First-principles data

Kr (Im3̄m, No. 229) / HSE06+D3 / density 2.505 g cm⁻³ / mean distance to the closest neighbouring atom 4.163 Å / lattice constant a 4.807 Å / shortest interatomic distance involving Kr 4.163 Å; vs measured: Kr (fcc, Fm-3m): density 3.07 g/cm³